According to r2SCAN meta-GGA, RuRhCr2P4 [No. 6] (remark: not the ground state; doubtful: it relaxed to a cell whose proportions differ from the given one's by over 8%) has a ΔHf of -0.61 eV atom⁻¹.